{"compound": "Mg5S4Se", "space_group": "I-4m2", "method": "PBEsol", "volume [Å³/atom]": 23.2}
{"compound": "hexagonal BNi6Sn2", "space_group": "#189", "method": "LDA", "volume [Å³/atom]": 11.8}
{"compound": "cubic Fe4ScY", "space_group": "#216", "system": "-1% biaxial strain parallel to (001)", "method": "SevenNet-l3i5 (machine-learned potential)", "volume [Å³/atom]": 15.0}
{"compound": "LiCa2Ga", "space_group": "Fm-3m", "method": "MACE-MPA-0 (machine-learned potential)", "volume [Å³/atom]": 26.2}